Within HSE06, the (001) surface of FeCo3Ge [Cmcm] (5.9 Å film) is found to have a calculated band gap Eg of 0.0 eV.
Within r²SCAN, the (110) facet of Sr-Zr-Pd compound SrZrPd2 [P4/mmm] (film thickness 7.2 Å) is found to have a calculated band gap Eg of 0.0 eV.
CoNi3Mn4 [Im-3m] was studied in LDA, where its calculated band gap Eg equals 0.0 eV.
Zn2HgSe3 (zinc mercury selenide) [P1] was studied in PBEsol0, where its calculated band gap Eg equals 1.4 eV.
Within HSE06, the (010) surface of CuNi3Sn2Sb [Cm] (4.0 Å film) is found to have a calculated band gap Eg of 0.0 eV.
Within HSE06, Ti2MoSeTe5 [Cm] is found to have a calculated band gap Eg of 0.0 eV.
YRhAu2 [I4/mmm] was studied in mTASK, where its calculated band gap Eg equals 0.0 eV.
Within HSE12, the (101) facet of SrGaAlSe4 (strontium gallium aluminum selenide) [P4/nbm] (film thickness 4.8 Å) is found to have a calculated band gap Eg of 3.6 eV.
The (100) facet of Cr2MnZnF8 (chromium manganese zinc fluoride) [C2/m] (film thickness 6.8 Å) was studied in r²SCAN+rVV10 (remark: not the ground state), where its calculated band gap Eg equals 0.2 eV.
Within TASK, HfCuZn [P-6m2] is found to have a calculated band gap Eg of 0.0 eV.
Mo4S2Te3Se3 [Pm] was studied in HSE06, where its calculated band gap Eg equals 1.1 eV.
Within HSEsol, a (11-20) film of Rb3HCl2 (about 9 Å thick ({110} on the underlying cubic axes)) is found to have a calculated band gap Eg of 3.6 eV.
a (110)-oriented CsKSiH6 surface [F-43m] (film thickness 11.4 Å) was studied in HISS+SOC, where its calculated band gap Eg equals 3.6 eV.
Within HSE06, the (110) facet of La-Y-Rh-Cu compound LaYRhCu [F-43m] (film thickness 7.4 Å) is found to have a calculated band gap Eg of 0.0 eV.
The (11-20) surface of HfTi3As2P2 [P3m1] (3.6 Å film) was studied in HSE06, where its calculated band gap Eg equals 0.0 eV.
Ga2TeS5 [P1] was studied in TPSSh, where its calculated band gap Eg equals 2.4 eV.